{"formula": "La8Rh5Co", "sg": "I-4", "case": "Ag substituting for Rh (site 1 of 2), 1 in 10", "xc": "PBEsol+DMFT", "largest persistent d-electron local moment in the paramagnet [μ_B]": 0.128, "maximum short-time (τ = 0) d-shell moment [μ_B]": 1.423}
{"formula": "YMnPdSi2", "sg": "I-4m2", "case": "(100) face, 6.0 Å thick film", "xc": "PBEsol+DMFT", "largest persistent d-electron local moment in the paramagnet [μ_B]": 3.441, "maximum short-time (τ = 0) d-shell moment [μ_B]": 3.593}
{"formula": "NaAgMnTe2", "sg": "P3m1", "case": "S substitutional on Te (STe) (next to 1 Ag and 3 Mn), sublattice concentration 1/12", "xc": "PBEsol+DMFT", "remark": "not the ground state", "largest persistent d-electron local moment in the paramagnet [μ_B]": 4.826, "maximum short-time (τ = 0) d-shell moment [μ_B]": 4.844}
{"formula": "Co2B", "sg": "I4/mcm", "xc": "PBEsol+DMFT", "largest persistent d-electron local moment in the paramagnet [μ_B]": 0.435, "maximum short-time (τ = 0) d-shell moment [μ_B]": 1.483}